First-principles data

| compound | symmetry | system | theory | mean radial displacement of the defect's first coordination shell (positive outward) [angstrom] | maximum atomic displacement in the host lattice [angstrom] |
|---|---|---|---|---|---|
| BiSb3Te6 | Cm | neutral Sb vacancy (site 2 of 3), 30-atom cell | PBE | 0.069 | 0.593 |
| ClI3K4 | Pm-3m, #221 | neutral Cl vacancy (VCl), periodic cell with 32 atoms | PBE | 0.284 | 0.284 |
| PbGe | F-43m | neutral Pb vacancy, 32-atom cell | PBE | -0.931 | 3.210 |
| ScAgSn | P31m | neutral Sc vacancy, 27-atom cell | r2SCAN | -0.019 | 0.230 |
| Al4P3Sb | Amm2 | neutral Sb-on-Al antisite (next to 2 P and 2 Sb), 32-atom cell | r2SCAN | 0.236 | 0.355 |
| O8Ti3Zr | C222, #21 | neutral O vacancy (VO) (site 3 of 3), periodic cell with 36 atoms | PBE | 0.257 | 0.282 |
| In2Se4Zn | I-4, #82 | neutral Zn vacancy (VZn), (001)-oriented, in-plane biaxial strain of -1%, supercell size 35 atoms | PBEsol | -0.246 | 0.258 |
| GeN4Si2 | Cc, #9 | neutral Si vacancy (VSi) (site 1 of 2), periodic cell with 28 atoms | PBEsol | 0.167 | 0.262 |
| MoS2Se2Ta | P3m1, #156 | neutral S vacancy (VS) (next to 3 Ta), periodic cell with 24 atoms | PBE+D3(BJ) | -0.087 | 0.106 |
| AsCsSe2 | P21/c, #14 | neutral Se vacancy (VSe) (site 4 of 4), periodic cell with 32 atoms | PBEsol | -0.369 | 2.295 |
| Hg2Mg4Se3Te3 | P3m1, #156 | neutral Mg-on-Hg antisite defect (MgHg) (next to 4 Te), periodic cell with 48 atoms | PBEsol | -0.031 | 0.041 |
| LiIrAl2 | Fm-3m | neutral Li vacancy, 32-atom cell | PBE | -0.099 | 0.099 |
| PdPtSi2 | Pmc21, #26 | neutral Pt vacancy (VPt), -2% biaxial epitaxial strain on (001) (ordered-phase indexing), 32-atom simulation cell | PBE | -0.111 | 0.256 |
| wurtzite HgTe | P63mc | neutral Te vacancy, 36-atom cell | r2SCAN | -0.443 | 0.878 |
| Ge4SeSnTe4 | Cm, #8 | neutral Te vacancy (VTe) (site 1 of 4), periodic cell with 30 atoms | rev-vdW-DF2 | -0.188 | 0.463 |
| C2NbTa | R-3m, #166 | neutral Nb vacancy (VNb), periodic cell with 28 atoms | r2SCAN | 0.038 | 0.114 |
| L10 PdPt | P4/mmm | neutral Pd vacancy, 32-atom cell | r2SCAN | -0.063 | 0.100 |
| BGaP2 | P3m1, #156 | neutral P-on-Ga antisite defect (PGa), periodic cell with 36 atoms | PBEsol | 0.034 | 0.178 |
| tetragonal Fe2B | I4/mcm | neutral Fe vacancy, 24-atom cell | r2SCAN | -0.028 | 0.117 |
| trigonal BaSi2 | P-3m1 | neutral Si vacancy, 54-atom cell | r2SCAN | -0.167 | 0.282 |
| MoN | P63/mmc | neutral Mo vacancy (site 2 of 2), 32-atom cell | PBEsol | 0.005 | 0.092 |
| Ge3Si3Sn2 | Pm, #6 | neutral Ge-on-Sn antisite defect (GeSn) (site 1 of 2), periodic cell with 32 atoms | r2SCAN | -0.139 | 0.142 |
| MoSiC2 | R3m | neutral Si vacancy, 28-atom cell | PBE | 0.305 | 0.329 |
| In3N4Sc | Pm-3m, #221 | neutral N vacancy (VN) (next to 6 In), periodic cell with 32 atoms | PBEsol | 0.011 | 0.011 |